Calculated properties

compound, symmetry, method, result
CTe2, No. 60, DFT-r2SCAN, hole mass (harmonic mean over directions) 0.485 m_e
ScPd6Te, No. 123, DFT-HSE06, bulk modulus 147 GPa
Ti2InGa, P4/mmm, PET-OMAD-S (machine-learned potential), elastic constant C44 84.12 GPa; Poisson's ratio (Hill average) 0.293; longitudinal speed of sound in a polycrystal 5.068 km/s; transverse speed of sound in a polycrystal 2.743 km/s; elastic Debye temperature 356.0 K
CuTa4W5, P4/mmm, WC, calculated band gap 0.0 eV